[r2SCAN on r2SCAN+rVV10 geometries] bare Ru(0001) slab, N atom (bonded to 2 C and Hf) of intact adsorbed Hf(NEtMe)4, coverage 0.63 per nm² (remark: the hole is probably overscreened in this small cell; a charge-transfer final state, so the main line may lie higher): Bader charge of N (with the core hole, counting its charge) = -1.20 e, adsorbate's gain of Bader electrons with the core hole (which overstates the charge transfer) = 0.66
[transition-state theory on rev-vdW-DF2//r2SCAN+rVV10] clean Si(001)-2×1, with one Sb atom in the nearest like top site that isn't bonded to the site, reaction PH3(g) → PH2* + H* (dissociative adsorption) at the two atoms of one dimer (bare Si and bare Si), 2.36 nm² cell (remark: r2SCAN+rVV10 missed its lab check on barriers; the adsorbed state is at another site): log10 of the rate constant of crossing the barrier in s⁻¹ (from the adsorbed state, 400 °C) = 7.7, log10 of the rate constant of crossing the barrier in s⁻¹ (from the adsorbed state, 600 °C) = 8.8, log10 of the rate constant of crossing the barrier in s⁻¹ (from the adsorbed state, 800 °C) = 9.5, log10 of the rate constant of crossing the barrier in s⁻¹ (from the adsorbed state, 1000 °C) = 10.0
[RPBE//rev-vdW-DF2] SiFI* → SiF* + I* on the Ni/Si-terminated NiSi(010) surface (lattice parameters b < a < c): activation barrier from the adsorbed reactant = 0.26 eV
[B2GP-PLYP-D3(BJ)//ωB97X-D3(BJ)] gaseous SF5Br, name: bromopentafluorosulfur (remark: not checked against measurements): vertical ionization energy = 11.65 eV, vertical electron affinity = 1.28 eV, adiabatic electron affinity = 2.95 eV, anion vertical detachment energy = 4.30 eV
[ωB97M-V/SMD//B3LYP-D4] GeF₃-GeH₃ + CH3COOOH reaction (aqueous Ge-Ge oxidation, cluster model of Ge), 3 further explicit waters, etchant at 1 mol/L, multistep oxidation (remark: this method missed its lab check): electronic energy of the reactant complex relative to the separated reactants = -29.6 kJ/mol, electronic energy of the first transition state relative to the separated reactants (Ge-O forms, Ge-Ge breaks and H transfer) = -18.8 kJ/mol, electronic energy of the first intermediate relative to the separated reactants (with the bond broken and nothing in its place) = -48.0 kJ/mol, electronic energy of the second transition state relative to the separated reactants (H transfer) = -44.8 kJ/mol, electronic energy of the second intermediate relative to the separated reactants (with the bond broken and nothing in its place) = -45.2 kJ/mol, electronic energy of the third intermediate relative to the separated reactants (with the bond broken and nothing in its place) = -59.9 kJ/mol
[scalar-relativistic LDA] isolated neutral Mn–Te diatomic system, lowest electronic state found, head-on collision, by centre-of-mass energy (remark: not checked against measurements): distance of closest approach (at 1000 eV) = 0.615 Å, distance of closest approach (at 3000 eV) = 0.4393 Å
[LAK on r2SCAN geometries] InGaZnO₄ in the amorphous phase, O atom (bonded to 1 In and 2 Ga; 2.71 Å from the defect) at an O vacancy holding one H (charge +1; as H on metal; the missing O was bonded to 1 In, 2 Ga and 1 Zn; nearest metals Ga at 1.9 Å, Zn at 2.1 Å, In at 2.3 Å, Ga at 2.5 Å and Ga at 2.9 Å) (remark: such values missed their lab check; a learned potential made the glass): quadrupole coupling C_Q of ¹⁷O = 5.05 MHz
[harmonic transition-state theory on rev-vdW-DF2] reaction Mo((CH3)3CN)2(NH)* → Mo((CH3)3CN)2N* + H* on Mo/N-terminated β-Mo2N(001) (remark: this method missed its lab check on barriers; the program warned about an electronic state): log10 of the forward rate constant in s⁻¹ (200 °C) = 2.6, log10 of the forward rate constant in s⁻¹ (300 °C) = 4.5, log10 of the forward rate constant in s⁻¹ (400 °C) = 5.8, log10 of the backward rate constant in s⁻¹ (300 °C, per site at unit coverages) = 4.9
[PBE0-D3(BJ)//ωB97X-D3(BJ)] RuF₂(OH) → RuF₂ + OH (gas phase) (remark: not checked against measurements): bond dissociation energy at 0 K = 2.42 eV
[scalar-relativistic CCSD(T)] isolated neutral Cu–Sb diatomic system, lowest electronic state found, relative to the separate atoms (remark: not checked against measurements): interaction energy (1.3 Å apart) = 39.23 eV, interaction energy (1.4 Å apart) = 24.38 eV, interaction energy (1.5 Å apart) = 14.89 eV, interaction energy (1.6 Å apart) = 8.743 eV, interaction energy (1.8 Å apart) = 2.130 eV, interaction energy (2 Å apart) = -0.602 eV
[ωB97M-V without VV10//ωB97X-D3(BJ)] gaseous FeCpCl(CO)2, name: dicarbonylchloro(cyclopentadienyl)iron (remark: not checked against measurements): mean static electronic polarizability = 17.7 Å³
[ωB97X-D3(BJ)] gaseous MoI2⁺, quartet, cation of: molybdenum diiodide: Hirshfeld charge on the Mo atom = 0.68 e, Hirshfeld charge on each I atom = 0.16 e, Hirshfeld spin population on the Mo atom = 2.96, Hirshfeld spin population on each I atom = 0.02
[r2SCAN on r2SCAN+rVV10 geometries] clean (0001) face of Al₂O₃ in the alpha phase, C atom (bonded to N and 3 C; one of 2 alike) of intact adsorbed SiH2(NHtBu)2, coverage 0.73 per nm² (remark: partly dissociated, with a bond stretched by over 18%; a bond of the surface opens): Bader charge of C (ground state) = 0.40 e, Bader charge of C (with the core hole, counting its charge) = -0.71 e, adsorbate's gain of Bader electrons with the core hole (which overstates the charge transfer) = 0.10
[LAK ΔSCF on r2SCAN geometries] In₂O₃ in the amorphous phase, In atom (neighbours O at 2.02, 2.10, 2.14 and 2.22 Å; H at 1.82 Å; nearest metal In at 3.23 Å; 1.82 Å from the defect) at interstitial H (charge -1; as H on metal; nearest metals In at 1.8 Å, In at 1.9 Å, In at 3.2 Å, In at 3.3 Å and In at 3.4 Å) (remark: not checked against measurements; a learned potential made the glass; usually not the lowest form at this charge; includes a lasting rearrangement of the glass; without the cell's charged background, about 0.2 eV higher per unit of positive charge): core-level In 3d binding-energy shift (relative to its element's mean in the defect-free film) = -0.18 eV
[HSE06 on r2SCAN geometries] Ga₂O₃ in the amorphous phase, O atom (bonded to 3 Ga; 3.92 Å from the defect) at an O vacancy holding one H (charge +1; as H on metal; the missing O was bonded to 3 Ga; nearest metals Ga at 1.7 Å, Ga at 2.0 Å, Ga at 2.0 Å, Ga at 2.9 Å and Ga at 3.1 Å) (remark: such values missed their lab check; a learned potential made the glass): quadrupole coupling C_Q of ¹⁷O = 6.29 MHz
[binary-encounter-Bethe (BEB) theory on Hartree-Fock orbitals with an ωB97M-V threshold] gaseous Ru(CO)3, name: tricarbonylruthenium (remark: not checked against measurements; Hartree-Fock's electronic state may differ from DFT's): total electron-impact ionization cross section at 50 eV = 11.9 Å², total electron-impact ionization cross section at 70 eV = 13.1 Å², total electron-impact ionization cross section at 100 eV = 13.3 Å², total electron-impact ionization cross section at 200 eV = 11.3 Å², total electron-impact ionization cross section at 500 eV = 7.03 Å², total electron-impact ionization cross section at 1000 eV = 4.37 Å²
[PBE0-D3(BJ) on r2SCAN+rVV10 geometries] porous organosilicate glass (SiCOH) with two methyl groups to three Si (modelled as Si27C18O45H54), reaction Si-O + H2 → Si-H + H-O of one molecule with one Si-O bond, at one 1.64 Å bond picked for a low transition state and for a low product, with the attacked Si bonded to 3 O and 1 C, and the leaving O to 2 Si at an angle of 128° to the bond (remark: the same calculation in r2SCAN+rVV10 missed its lab check on reaction energies; the glass is a bond-switching model): reaction energy (from the free gas and the empty glass, negative if favourable) = 0.87 eV
[PBEsol (partly with r2SCAN force constants) + T-matrix and Boltzmann transport] zinc-blende InP (F-43m), Al on In's site, neutral, 1e20 defects/cm³ (remark: the same calculation in r2SCAN missed its lab check): reduction of the lattice thermal conductivity at 300 K = 44 %, added thermal resistivity at 300 K = 15 m K/kW
[HSE06] 4H-SiC (P63mc), F on C's site next to interstitial O, 4H polytype, charge 0, spin 1/2, on the quasi-cubic site of C, about Cs symmetry, nucleus: Si with 1 F at 1.77 Å and 3 C at 1.84 to 1.85 Å, with the most spin, mean of 2 alike (remark: probably depends on the cell's size; the isotropic part lacks core polarization): isotropic ²⁹Si hyperfine coupling a = -51.8 MHz, axial ²⁹Si hyperfine coupling b (A∥ = a + 2b) = -19.4 MHz
[r2SCAN] HfO2 (Pca21), C migration by the interstitial mechanism, path: the lowest for long-range travel along one line, charge +4 (remark: a rival form or path lies close; not checked against measurements): lowest principal value of the saddle's elastic dipole less the ground state's orientation average (positive if it expands the crystal) = -11.5 eV, middle principal value of the saddle's elastic dipole less the ground state's orientation average (positive if it expands the crystal) = -7.6 eV, highest principal value of the saddle's elastic dipole less the ground state's orientation average (positive if it expands the crystal) = 7.8 eV
[r2SCAN] an SnS-type monolayer of SnS, at -1% biaxial strain, in a form with the cell's two metals shifted opposite ways, on the polar form's lattice (remark: not checked against measurements): energy relative to the polar form = 91.15 meV per 4-atom cell
[transition-state theory on r2SCAN+rVV10] Pt(111) (clean surface), reaction Ru(PhEt)(Et-chd) → C16H21Ru* + H* (by C-H scission; Ru(PhEt)(Et-chd) = (1-ethyl-1,4-cyclohexadiene)(ethylbenzene)ruthenium), 1.07 nm² cell, gas at 10 Pa (remark: this method missed its lab check on sticking probabilities; assumes that the H is carried off; crowded by its periodic images; its electronic state is in doubt; the adsorbed molecule has a nearly broken bond; with estimated vibrations): log10 of the net rate per site in s⁻¹, ignoring competing reactions (150 °C) = 3.3, log10 of the net rate per site in s⁻¹, ignoring competing reactions (250 °C) = 4.1, log10 of the net rate per site in s⁻¹, ignoring competing reactions (350 °C) = 4.1, log10 of the net rate per site in s⁻¹, ignoring competing reactions (450 °C) = 4.0
[rev-vdW-DF2] solid C15H30N3S6Sb (SMILES CCN(CC)C(=S)[S][Sb]([S]C(=S)N(CC)CC)[S]C(=S)N(CC)CC), molecular crystal, space group P21/c, 4 formula units per primitive cell, an ordered model of a disordered crystal: mean Sb-S bond length = 2.661 Å, shortest intermolecular Sb-S contact = 3.20 Å, shortest intermolecular Sb-Sb contact = 4.10 Å, shortest intermolecular Sb-C contact = 3.53 Å
[RPBE on r2SCAN+rVV10 geometries] single Ca atom on freestanding monolayer 1H-MoS₂ with a V_Mo defect (remark: the same calculation in r2SCAN+rVV10 missed its lab check): binding energy (at its deepest site, against the free atom, positive if bound) = 5.23 eV, energy relative to the free atom (at the transition state for passing through) = -3.77 eV, energy relative to an adatom on the pristine sheet (at its deepest site) = -4.48 eV, energy relative to an adatom on the pristine sheet (at the transition state for passing through) = -3.02 eV